Calculated properties

## Sr₃Ca₃Pt₃Ag₂Au (space group C2)
DFT (r2SCAN) results
average distance from Au to its 9 nearest neighbors: 3.079 Å
average distance from Ag to its 9 nearest neighbors: 3.099 Å